First-principles data

an N vacancy near the interface of SiO2 on Si3N4 (model 2), 4.9 Å into the amorphous Si3N4 from interface 2, at a site bonded to 3 Si by HISS (remark: one site in one model; a metastable level in HSE06; the glass itself may hold the carrier; not converged with the cell's size; the same calculation in HSE06 missed its lab check) → Et − Ev (-1/-2), a-Si3N4 4.92 eV